- D019 MoRh3 (P63/mmc), r2SCAN structure: DFT-PBEsol ⟨vF⟩ 4.24 ×10⁵ m/s
- EuGe2-type CaSi2 (P-3m1), r2SCAN-optimized geometry: DFT-HSE06 ⟨vF⟩ 7.59 ×10⁵ m/s